First-principles data

## amorphous-phase GeO2, one H2O molecule, at rest in the lowest-energy site of one cell, centered 2.51 Å from the nearest atom of the pristine glass, shortest contact H–O 1.62 Å
r2SCAN+rVV10 results
remark: a learned potential made the glass
harmonic wavenumber of the guest with the glass held still (7th highest mode): 390 cm-1
harmonic wavenumber of the guest with the glass held still (8th highest mode): 240 cm-1
harmonic wavenumber of the guest with the glass held still (9th highest mode): 120 cm-1